Task: estimate the r2SCAN meta-GGA result for an ordered alloy with Si on 1 of 8 Ga sites in gallium nitride (#186) (wurtzite, charge-neutral Ga7SiN8 supercell, space group P3m1, uniaxial tension along [0001], other stress components relaxed).
Answer: length of the most stretched Ga–N bond at 0% tensile strain 1.987 Å, length of the most stretched Ga–N bond at 1% tensile strain 2.001 Å, length of the most stretched Ga–N bond at 2.5% tensile strain 2.024 Å, length of the most stretched Ga–N bond at 5% tensile strain 2.074 Å, length of the most stretched Ga–N bond at 7.5% tensile strain 2.152 Å and length of the most stretched Ga–N bond at 10% tensile strain 2.272 Å